DFT results

crystal & symmetry & case & functional & remark & formation energy with Fermi level in mid gap [eV] \\
\hline
BrCl3Mg2 & R-3m & Cl interstitial, in the growth that favours it most & r²SCAN+rVV10 with HSE06 band edges & - & 3.11 \\
Tl3Cu3Ta2S8 & C2 & interstitial H, in the growth that favours it most & r²SCAN+rVV10 with HSE06 band edges & - & 1.65 \\
antiperovskite Sr3SnO & Pm-3m & Sr vacancy, in the growth that favours it most & r²SCAN+rVV10 with HSE06 band edges & - & 0.39 \\
Ca2N2Zn & I4/mmm & Zn-on-N antisite defect, in the growth that favours it most & r²SCAN with HSE06 band edges & further charges may be stable & 2.57 \\